According to r2SCAN, Hf₅C₄N (001) in I4/m (4.6 Å thick film) has a surface energy σ of 1.98 J/m².
According to r2SCAN, ordered Hf₃.₅Zr₀.₅C₂SO in Pm has a DOS within ~0.4 eV of EF of 0.246 states/eV per atom and a formation energy referenced to the R3̄m phases of Zr₄C₂SO and Hf₄C₂SO of -3.309 meV atom⁻¹.